Calculated properties

[r2SCAN meta-GGA] SrV2O5 [P21/m], Na substituting for Sr, 1 in 4: lattice constant a = 5.072 Å, lattice constant b = 3.666 Å, lattice constant c = 11.23 Å, mean distance from the doped site to its 8 nearest neighbours = 2.575 Å, change in volume per atom = -1.794 %
[DFT (PBEsol)] (0001)-oriented UPt₃ surface [No. 194], thickness t = 5.0 Å: surface energy = 1.56 J/m²
[r2SCAN meta-GGA] A15 V₃Al, Ge substituting for Al, doped with 25% germanium: lattice constant a = 4.772 Å, mean distance from the doped site to its 12 nearest neighbours = 2.661 Å, change in volume per atom = -0.669 %
[r2SCAN+rVV10] (100)-oriented Cs₂NiBr₅ surface [No. 107], thickness t = 15.0 Å: net moment = 0.12 μB per atom
[r2SCAN meta-GGA] Mg₃CdHf₄Bi₄ [No. 38]: energy of formation = -0.24 eV per atom
[HSE06 hybrid DFT] Ir2Si [Pnma], Ge substituting for Si, 1 in 8: substitution energy = 1.22 eV
[DFT (PBEsol)] Ba₂CdH₆ [No. 139], neutral Ba vacancy defect, 45-atom supercell, elemental reference states: defect formation energy = 5.41 eV
[rev-vdW-DF2] Zr₃TiS₈ [No. 166]: calculated smallest direct gap = 0.534 eV
[r2SCAN+rVV10] theta-Al2O3 [C2/m], Nb substituting for Al (6-fold site), 1 in 12: net spin moment of the cell = 2 μB
[HSE06 hybrid DFT] HfPd5Cu2 [I4/mmm], (100) surface, 4.0 Å film (remark: doubtful: it includes the strain energy of another functional's geometry): surface energy = 1.62 J/m²
[HSE12s] (110)-oriented SrAu₂Ge₂ surface [No. 129], thickness t = 4.4 Å: calculated band gap = 0.00 eV
[r2SCAN meta-GGA] BaRu₂As₂, (101)-cut slab, about 8 Å thick, orientation given in the ordered crystal's axes, with bismuth in place of the outermost arsenic: density of states within about 0.2 eV of the Fermi level = 0.859 states/eV per atom
[rVV10] stannite Cu2CdSiTe4 [I-42m], (100) surface, 15.2 Å film (remark: doubtful: it includes the strain energy of another functional's geometry): surface energy = 0.77 J/m²
[HSE06 hybrid DFT] Al5P4Sb [I-4], (100) surface, 17.7 Å film: mean distance to the nearest neighbour = 2.378 Å, distance between the film's outermost nuclei = 16.82 Å, shortest distance between two atoms = 2.292 Å
[HSE06 hybrid DFT] (112̄0)-oriented Ti₆Ta₂Mo surface [No. 147], thickness t = 3.9 Å: work function = 4.03 eV
[r2SCAN+D3(BJ)-ATM] Nb₅In [No. 123]: density of states within about 0.4 eV of the Fermi level = 0.796 states/eV per atom
[PET-MAD-S 1.6 (machine-learned potential)] (311)-oriented bcc tantalum surface, thickness t = 5.4 Å: surface energy = 3.07 J/m² [lab value: Ta (Im-3m): mean surface energy = 2.5 J/m² (solid at melting point)]
[HSE06 hybrid DFT] NaCl-type gadolinium phosphide: net moment = 3.50 μB per atom
[r2SCAN meta-GGA] Fe₂Si (diiron silicide) [No. 164] (remark: doubtful): density of states within about 0.4 eV of the Fermi level = 0.417 states/eV per atom, spin polarisation near the Fermi level = 34.64 %, largest spin moment on one atom = 2.804 μB
[HSE06 hybrid DFT] La₂Y₂BiSb [No. 74]: calculated band gap = 0.00 eV
[HISS] suredaite (PbSnS₃), (010) facet, thickness t = 3.9 Å: electron affinity = 3.50 eV
[HSE06 hybrid DFT] Cd₃HgZn₃S₇ [No. 160]: calculated widest gap near the Fermi level = 1.669 eV, calculated gap between filled and empty levels = 1.669 eV
[HSE06 hybrid DFT] RuRh₂NiAl₄ [No. 99], neutral Al vacancy defect (next to 6 Al, 4 Rh and 4 Ru), 32-atom supercell: density of states within about 0.4 eV of the Fermi level = 0.274 states/eV per atom
[HSE06 hybrid DFT] In6PSb5 [C2], (100) surface, 6.8 Å film (remark: doubtful: it includes the strain energy of another functional's geometry): surface energy = 0.46 J/m²
[HSE06 hybrid DFT] (100)-oriented Ta₄FeCo surface [No. 97], thickness t = 9.0 Å (remark: doubtful: it includes the strain energy of another functional's geometry): surface energy = 3.14 J/m²
[r2SCAN meta-GGA] (110)-oriented ZrTi₄Fe₅ surface [No. 123], thickness t = 8.4 Å (remark: doubtful: the cells may be in different spin or electronic states, so their differences needn't come from the stated change): surface energy = 2.69 J/m²
[r2SCAN meta-GGA] (101̄1)-oriented ThCd₂ surface [No. 191], thickness t = 8.0 Å: work function = 3.57 eV
[PBEsol+SOC] rutile titanium dioxide [No. 136], La substituting for Ti, doped with 25% lanthanum: net spin moment of the cell = 0.999 μB, largest spin moment on one atom = 0.585 μB, largest orbital moment on one atom, in size = 0.001 μB
[WC] La5AuSn2 [Pbam], (010) surface, 12.8 Å film: work function = 1.96 eV
[r2SCAN meta-GGA] HoOH [F-43m]: elastic constant C44 = 74.97 GPa, largest spin moment on one atom = 3.931 μB, Poisson's ratio (Hill average) = 0.257
[BEEF-vdW] Sn5Ge6Si5 [P3m1]: density of states within about 0.4 eV of the Fermi level = 0.129 states/eV per atom
[PET-OMat-S (machine-learned potential)] In4Ga4PSb7 [Pm], Si substituting for Ga (site 1 of 4), 1 in 8: substitution energy = 1.00 eV